{"compound": "CaRh2Sn2", "space_group": "P4/nmm", "system": "(001) surface, ending in Rh over 2 Sn", "method": "r2SCAN", "vacuum work function [eV]": 4.25}
{"compound": "orthorhombic CsPbBr3", "system": "(001) slab, terminated by 2 Br, with Br beneath, from the bulk band edges", "method": "HSE06", "electron affinity (EA) [eV]": 3.16}